Computed values

Ga2 Pu1 in Fd-3m, No. 227 by PET-OMat-S (machine-learned potential) => G_VRH 33.78 GPa, Young's modulus (Voigt–Reuss–Hill average) 85.95 GPa, elastic stiffness c11 121.9 GPa, elastic stiffness c12 33.34 GPa, elastic stiffness c44 28.15 GPa, Γ-point frequency of the computational cell's topmost phonon branch 245.4 1/cm
Co1 F6 Mg1 Na2 in R3, No. 146 by HSE06 => G_VRH 35.40 GPa, Young's modulus (Voigt–Reuss–Hill average) 91.84 GPa, elastic stiffness c11 131.6 GPa, elastic stiffness c12 59.24 GPa, elastic stiffness c13 52.37 GPa, elastic stiffness c33 97.21 GPa
As1 Ga2 In2 P3 in Cmm2, No. 35 by r2SCAN => G_VRH 41.58 GPa, Young's modulus (Voigt–Reuss–Hill average) 104.9 GPa, VRH Poisson's ratio 0.261, empirical-model Hv 6.278 GPa, speed of sound (longitudinal, polycrystalline) 5.207 km/s, S-wave velocity of the polycrystalline material 2.961 km/s
Ni1 Pd3 in I4/mmm, No. 139 by MEAM (force field) => G_VRH 53.56 GPa, Young's modulus (Voigt–Reuss–Hill average) 146.9 GPa, elastic stiffness c11 231.3 GPa, elastic stiffness c12 172.7 GPa, elastic stiffness c13 169.1 GPa, elastic stiffness c33 234.3 GPa
In3Al3NP5 in P3m1 by PET-OMat-S (machine-learned potential) => G_VRH 39.19 GPa, Young's modulus (Voigt–Reuss–Hill average) 100.3 GPa, elastic stiffness c11 133.8 GPa, elastic stiffness c12 48.77 GPa, elastic stiffness c13 41.49 GPa, elastic stiffness c33 153.4 GPa
Co3 Cu1 Nb2 in Ama2, No. 40 by MACE-MPA-0 (machine-learned potential) => G_VRH 67.93 GPa, Young's modulus (Voigt–Reuss–Hill average) 184.0 GPa, VRH Poisson's ratio 0.354, speed of sound (longitudinal, polycrystalline) 5.751 km/s, S-wave velocity of the polycrystalline material 2.733 km/s, θ_D from elastic constants 389.6 K
ordered InP0.5Sb0.5 in I-42d, No. 122 by PBEsol => G_VRH 25.52 GPa, Young's modulus (Voigt–Reuss–Hill average) 65.97 GPa, elastic stiffness c11 75.91 GPa, elastic stiffness c12 41.31 GPa, elastic stiffness c13 41.97 GPa, elastic stiffness c33 74.41 GPa
Ni4 Pd4 Pt1 in I4/mmm, No. 139 by EAM (force field) => G_VRH 52.60 GPa, Young's modulus (Voigt–Reuss–Hill average) 143.3 GPa, elastic stiffness c11 259.6 GPa, elastic stiffness c12 107.5 GPa, elastic stiffness c13 154.8 GPa, elastic stiffness c33 204.8 GPa